Calculated properties

At the DFT (r2SCAN) level, tetragonal ScIrSn4 (I4/mcm) shows an energy width of the hyperbolic regime of 0.00 eV, a CIE 1976 a,b chroma of 2, a lightness L* of 78, an a* of 1, a CIELAB b* of 1 and a minimum principal-axis plasma energy ħω_p,min of 3.51 eV.